DFT results

Calculations on the (310) facet of Ca2Ni3O8 (#12) (O-terminated, with O and Ni beneath, from the bulk band edges) with DFT-HSE06 yield an electron affinity of 4.19 eV. With r²SCAN+rVV10, we obtain for the (110) facet of RbInS2 (#15) (terminated by 2 S, with In beneath, from the bulk band edges) an electron affinity of 3.00 eV.